{"formula": "epsilon-Hf3N2", "xc": "r2SCAN", "work function of the most stable termination of the lowest-energy facet under the most N-rich conditions [eV]": 3.27}
{"formula": "rock-salt hafnium nitride", "sg": "Fm-3m, #225", "xc": "r2SCAN", "work function of the most stable termination of the lowest-energy facet under the most N-rich conditions [eV]": 2.11}